Computed values

* CsLaSn2O6 (space group I-42m): GGA-PBEsol volume 13.9 Å³ per atom
* Mg3Zn4S2Se5 (space group R3m), +3.38% shear strain between [1-100] and [0001]: GGA-PBE mean distance to the nearest neighbour 2.466 Å, shortest distance from Se to its first shell of neighbours 2.478 Å, longest distance from Se to its first shell of neighbours 2.598 Å
* Cs2VOF5 (space group Cmcm): PBE+U volume 21.6 Å³ per atom
* BiSbSe3 (space group R3m), +1% isotropic strain within the (0001) plane: PET-OMAD-S+D3(BJ) (machine-learned potential) volume 25.9 Å³ per atom
* Sc8AlInN10 (space group P2/m): PET-MAD-S 1.6 (machine-learned potential) volume 11.1 Å³ per atom
* MoGeSi (space group I4mm), (001) biaxial strain, ε∥ = +2.4%, ε⊥ = 0: GGA-PBEsol energy relative to the unstrained cell 22.73 meV/atom, mean in-plane stress, positive in tension 10.37 GPa
* B2NP (space group P3m1), +2% biaxial strain in the (11-20) plane: GGA-PBE lattice constant a 2.936 Å, lattice constant c 4.968 Å, density 3.023 g/cm³, mean distance to the nearest neighbour 1.711 Å, shortest distance from P to its first shell of neighbours 1.863 Å, longest distance from P to its first shell of neighbours 2.024 Å
* Zn2PCl, nanosheet: GGA-PBEsol (remark: doubtful: the gap is so narrow that the bands may be crossed or inverted) theoretical smallest direct gap 0.030 eV
* GaAlSb2 (space group R3m), +1.5% isotropic strain within the (0001) plane: GGA-PBE lowest optical phonon at the zone centre (negative if imaginary) 45.84 cm⁻¹
* AuCd3 (space group Pm-3m), -0.8% isotropic strain within the (001) plane: GGA-PBEsol density of states within about 0.2 eV of the Fermi level 0.286 states/eV per atom, energy relative to the unstrained cell 0.637 meV/atom, mean in-plane stress, positive in tension -0.582 GPa
* Y2ScAlO6 (space group R-3): SevenNet-l3i5 (machine-learned potential) volume 11.7 Å³ per atom
* hexagonal GaP, -1% isotropic strain within the (0001) plane: GGA-PBE hole mass (harmonic mean over directions) 0.250 m_e, energy relative to the unstrained cell 2.485 meV/atom, mean in-plane stress, positive in tension -1.945 GPa [experimental value: unstrained GaP (cubic, F-43m): hole mass = 0.6 m_e]
* In2Ga2P3Sb (space group Pm): GGA-PBE formation energy -0.19 eV per atom
* Pb2HfSnO6 (space group I4/m), +0.8% biaxial strain in the (100) plane: SevenNet-l3i5 (machine-learned potential) energy relative to the unstrained cell 1.488 meV/atom, mean in-plane stress, positive in tension 2.093 GPa
* K2Na3NiO4 (space group Pmn21): r²SCAN largest spin moment on one atom 1.850 μB
* LaCuZr2O6 (space group P4/mmm): HSEsol theoretical smallest direct gap 2.596 eV